DFT results

With DFT-HSE06, we obtain for Co2PdAu5Ni6 (No. 5) (remark: doubtful: it includes the strain energy of another functional's geometry) an E_mix (ref. CoPd3Ni3 and CoAu3Ni3, both Imm2) of -4.162 meV per atom.